1. AlPtHf (space group P-62m, no. 189): r²SCAN R(450 nm) 51 %, R(550 nm) 51 %, R(633 nm) 53 %, R(650 nm) 53 %